Calculated properties

According to DFT-r2SCAN, trigonal AsGa$_2$Sb (space group P3m1, no. 156) (cell parameters taken from In$_2$AsSb) has a wavenumber of the lowest-lying optical phonon at the Brillouin zone centre (negative if imaginary) of 57.63 cm^-1.